First-principles data

A Bi-on-Nb substitution (Bi_Nb) in N1 Nb1 (P-6m2, No. 187) was studied in r2SCAN, where its Bader charge of Bi equals 0.89 e, its magnetic moment of Bi equals 0 μB, its relaxation volume equals 8.6 Å³, its shortest Bi-N distance equals 2.42 Å and its shortest Bi-Nb distance equals 2.92 Å. Within r2SCAN, a Bi-on-N substitution (Bi_N) in N1 Zr1 (Fm-3m, No. 225) is found to have a Bader charge of Bi of -1.30 e, a magnetic moment of Bi of 0 μB, a relaxation volume of 27.0 Å³, a shortest Bi-Zr distance of 2.60 Å and a shortest Bi-N distance of 3.29 Å.